Simulation summary

DFT (PBE) run on PbZrO3 [Amm2], +3.38% shear strain between [001] and [010] finished: mean distance to the nearest neighbour = 2.109 Å, shortest distance from Pb to its first shell of neighbours = 2.388 Å, longest distance from Pb to its first shell of neighbours = 2.711 Å